Simulation summary

interstitial Si near the interface of HfO2/SiO2 on Si(001), 1.7 Å into the amorphous SiO2 from interface 2, the first interface of SiO2 with HfO2, bonded to 2 O at charge +2, bonded to 3 O + 1 Si at charge 0
functional: r²SCAN
remark: one site in one model; one charge is only metastable; includes a wider rearrangement of the stack; not converged with the cell's size; the same calculation in HSE06 missed its lab check
ε(+2/+1) − E_VBM, Si: 0.92 eV

O_i close to the Si(110)–SiO₂ boundary, 5.7 Å into amorphous SiO₂ from interface 2, bonded to 1 H + 1 O at charge 0 and to 1 H + 1 Si at charge -2
functional: HSE
remark: one site in one model; the defect moves or rebonds away from this site; not converged with the cell's size; this method missed its lab check
ε(0/-2) − E_VBM, Si: 0.69 eV
trap level depth E_c − E_t for the 0/-2 transition, relative to E_c of silicon: 0.44 eV
thermodynamic transition level ε(0/-2) relative to the valence band maximum of amorphous SiO₂: 4.28 eV
E_c − E(0/-2), amorphous SiO₂: 3.19 eV

a Si vacancy near the interface of Si3N4 on Si(111), 3.7 Å into the Si from interface 1, at a site bonded to 4 Si
functional: HSE
remark: one site in one model; one charge is only metastable; the defect moves or rebonds away from this site; this method missed its lab check
ε(+2/0) − E_VBM, Si: -0.29 eV
trap level depth E_c − E_t for the +2/0 transition, relative to E_c of silicon: 1.41 eV
thermodynamic transition level ε(+2/0) relative to the valence band maximum of amorphous Si₃N₄: 1.18 eV
E_c − E(+2/0), amorphous Si₃N₄: 3.26 eV
ε(+1/0) − E_VBM, Si: -0.74 eV
trap level depth E_c − E_t for the +1/0 transition, relative to E_c of silicon: 1.87 eV

H_i close to the Si(001)–Si₄O₅N₂ boundary, 0.0 Å from interface 1 in a-Si₄O₅N₂, bonded to 1 Si for q = +1 and to 1 Si for q = -1
functional: r²SCAN
remark: one site in one model; includes a wider rearrangement of the stack; its rebonding leaves an atom further out short of a bond; the same calculation in HSE06 missed its lab check
ε(+1/0) − E_VBM, Si: 0.10 eV

F-decorated O vacancy close to the interface of HfO₂ on Si(001), 1.1 Å deep in a-HfO₂ from interface 1 (top (001) surface of Si)
functional: TASK
remark: one site in one model; a metastable level in HSE06; includes a wider rearrangement of the stack; the same calculation in HSE06 missed its lab check
ε(0/-1) − E_VBM, Si: 0.27 eV